DFT results

Ba$_2$Ca$_2$Sb$_2$S (I4/mmm) by r2SCAN with spin–orbit coupling (remark: The undoped crystal's own electrons and holes change the coefficient by 10 μV/K or more up to 10¹⁹ per cm³ at 900 K, and the second set's often at heavier doping and lower temperature too. Those values hang on the gap, and on giving electrons and holes the same relaxation time. r2SCAN usually makes a gap too narrow. HSE06 gives these bands a gap of 0.88 eV) -> undoped conductivity over relaxation time (a, 600 K) 0.0063 ×10¹⁸ per Ω m s, undoped conductivity over relaxation time (a, 900 K) 0.11 ×10¹⁸ per Ω m s, undoped conductivity over relaxation time (c, 600 K) 0.0013 ×10¹⁸ per Ω m s, undoped conductivity over relaxation time (c, 900 K) 0.023 ×10¹⁸ per Ω m s
Y$_2$SeF$_4$ (R$\bar{3}$m) by r²SCAN -> static dielectric constant 16.2